[DFT (r2SCAN)] SmRu2B2 (Fddd, No. 70), (111) slab, outermost layer Sm, subsurface B: direction-averaged surface stress (tensile positive) = 1.4 N/m
[r²SCAN+rVV10] Y3C (Immm, No. 71), (011) slab, outermost layer half a layer of Y, subsurface Y and C: direction-averaged surface stress (tensile positive) = 1.0 N/m
[r²SCAN+rVV10] SnSiS3 (P2_1/c, No. 14), (110) slab, outermost layer Sn, subsurface 3 S: direction-averaged surface stress (tensile positive) = -0.3 N/m
[DFT (r2SCAN)] NiPt3 (Cmmm, No. 65), (001) slab, outermost layer half a layer of NiPt, subsurface 2 Pt: direction-averaged surface stress (tensile positive) = 2.6 N/m
[DFT (r2SCAN)] HoRuSi (Pnma), (001) surface, ending in Ho over Si: direction-averaged surface stress (tensile positive) = 2.8 N/m
[r²SCAN+rVV10] Cd5TeSe4 (P3m1, No. 156), (11-20) slab, outermost layer Cd5TeSe4, subsurface Cd5TeSe4: direction-averaged surface stress (tensile positive) = 0.3 N/m
[DFT (r2SCAN)] Tm3Os (Pnma, No. 62), (100) slab, outermost layer 2 Tm, subsurface Os: direction-averaged surface stress (tensile positive) = 1.1 N/m
[r²SCAN+rVV10] Tl2Pb(SeO4)2 (R-3m, No. 166), (10-11) slab, outermost layer half a layer of Pb, subsurface Tl: direction-averaged surface stress (tensile positive) = 0.3 N/m
[DFT (r2SCAN)] Y4Ni6Al23 (C2/m, No. 12), (001) slab, outermost layer Al, subsurface Al and Al: direction-averaged surface stress (tensile positive) = 2.5 N/m
[DFT (r2SCAN)] ScMg2Ag (F-43m, No. 216), (100) slab, outermost layer half a layer of ScMg, subsurface MgAg: direction-averaged surface stress (tensile positive) = 1.5 N/m
[DFT (r2SCAN)] ScRuGa (Imma, No. 74), (110) slab, outermost layer half a layer of RuGa, subsurface Sc: direction-averaged surface stress (tensile positive) = 1.6 N/m
[DFT (r2SCAN)] La2N2Se (C2/c, No. 15), (001) slab, outermost layer N, subsurface La: direction-averaged surface stress (tensile positive) = 0.5 N/m
[r²SCAN+rVV10] AgCd2GaSe4 (I-42m, No. 121), (101) slab, outermost layer half a layer of Ag, subsurface Se: direction-averaged surface stress (tensile positive) = -0.1 N/m
[DFT (r2SCAN)] BaMoO3(SeO3) (P2_1/c, No. 14), (010) slab, outermost layer half a layer of O, subsurface O, Mo, half a layer of O and Se: direction-averaged surface stress (tensile positive) = -0.2 N/m
[DFT (r2SCAN)] HoAl3 (Pm-3m, No. 221), (111) slab, outermost layer HoAl3, subsurface HoAl3: direction-averaged surface stress (tensile positive) = 0.4 N/m
[DFT (r2SCAN)] Mg4Ag3 (I4/mmm, No. 139), (001) slab, outermost layer Mg, subsurface Ag: direction-averaged surface stress (tensile positive) = 0.6 N/m
[r²SCAN+rVV10] HgGeS (Pmmn), (012) surface, ending in Ge over Hg: direction-averaged surface stress (tensile positive) = -0.1 N/m
[DFT (r2SCAN)] La5Si3O (I4/mcm, No. 140), (100) slab, outermost layer 2 La, subsurface Si: direction-averaged surface stress (tensile positive) = 0.8 N/m
[DFT (r2SCAN)] AgPdRhO4 (Imma, No. 74), (110) slab, outermost layer half a layer of Ag, subsurface 2 O: direction-averaged surface stress (tensile positive) = 0.1 N/m
[DFT (r2SCAN)] MgIn8 (I4/mmm, No. 139), (100) slab, outermost layer half a layer of MgIn2, subsurface 3 In: direction-averaged surface stress (tensile positive) = 0.7 N/m
[DFT (r2SCAN)] Cu2ZnSiSeS3 (Cm, No. 8), (010) slab, outermost layer CuS, subsurface ZnSiSeS: direction-averaged surface stress (tensile positive) = 0.3 N/m
[r²SCAN+rVV10] CaLaSb4 (Cmmm), (001) surface, ending in half a plane of Ca over 2 Sb: direction-averaged surface stress (tensile positive) = -0.4 N/m
[r²SCAN+rVV10] Cs3Nb2Br9 (P6_3/mmc, No. 194), (0001) slab, outermost layer Cs, subsurface 3 Br: direction-averaged surface stress (tensile positive) = 0.1 N/m
[DFT (r2SCAN)] Sc2HfN2 (R-3m), (0001) surface, ending in Sc over N: direction-averaged surface stress (tensile positive) = 0.1 N/m
[r²SCAN+rVV10] BaCaSiS4 (P2_1/m, No. 11), (001) slab, outermost layer Ba, subsurface S: direction-averaged surface stress (tensile positive) = 0.3 N/m
[DFT (r2SCAN)] HoAgPb (P6_3mc, No. 186), (10-10) slab, outermost layer half a layer of Ho, subsurface AgPb: direction-averaged surface stress (tensile positive) = -0.6 N/m
[DFT (r2SCAN)] La2ScAlS6 (P2_1/c, No. 14), (010) slab, outermost layer S, subsurface S and La: direction-averaged surface stress (tensile positive) = 0.7 N/m
[DFT (r2SCAN)] BaLa2PdO5 (P4/mbm, No. 127), (100) slab, outermost layer La, subsurface 2 O: direction-averaged surface stress (tensile positive) = 0.2 N/m
[DFT (r2SCAN)] CuAuAl4 (P4/mmm, No. 123), (101) slab, outermost layer Al, subsurface Al and CuAu: direction-averaged surface stress (tensile positive) = 0.5 N/m
[DFT (r2SCAN)] UCo2P2 (P4/nmm), (100) surface, ending in UCo2P2 over UCo2P2: direction-averaged surface stress (tensile positive) = 2.9 N/m
[DFT (r2SCAN)] Cr2AlC MAX phase (P63/mmc), (10-10) surface, ending in Al (out of Cr2Al) over 2 Cr (out of Cr2Al), 2 C, Cr2Al, Cr2Al and 2 C: direction-averaged surface stress (tensile positive) = 1.1 N/m
[DFT (r2SCAN)] Y2FeC4 (Ibam, No. 72), (010) slab, outermost layer Y, subsurface C: direction-averaged surface stress (tensile positive) = 2.1 N/m